Compound	Symmetry	Case	experiment	Theory	Remark	Result
MgCd3Te4(11-20) surface	R3m, no. 160	9.2 Å film	-	LDA	doubtful: it includes the strain energy of another functional's geometry	γ_surf 0.4 J m⁻²
Li4RhH4	I4/m, no. 87	neutral lithium interstitial (Li_i), 36-atom cell	-	AM05	-	density of states within about 0.4 eV of the Fermi energy 0.145 states/eV per atom
NbWSe4	P-6m2, no. 187	neutral tungsten monovacancy (V_W), 24-atom cell	-	r²SCAN+rVV10	-	density of states within about 0.4 eV of the Fermi energy 0.672 states/eV per atom
tantalum(001) surface	Pm-3n, no. 223	8.5 Å film	Ta (bcc, Im-3m): mean surface energy = 2.8 J/m²	PET-OMat-S (machine-learned potential)	-	γ_surf 2.5 J m⁻²